Simulation summary

We ran DFT-PBE on the (001) surface of orthorhombic MnP in Pnma (8.8 Å film) and found that its electronic density of states near the Fermi level (within about 0.2 eV) is 0.620 states/eV per atom, its spin polarization P close to the Fermi level is -38.21 % and its largest atomic spin magnetic moment is 2.329 μB.
We ran DFT-r2SCAN on the (110) surface plane of β-LiAl (4.5 Å film) and found that its electronic density of states near the Fermi level (within about 0.2 eV) is 0.310 states/eV per atom.
When a sheet of WMoSe4 in Pmmn (2 layers) is calculated with BLYP, the conduction band minimum below the vacuum level is 3.61 eV.
When ordered Hf0.5Zr0.5NbN2 in No. 25 is calculated with DFT-r2SCAN, the mean atomic volume is 11.2 Å^3/atom.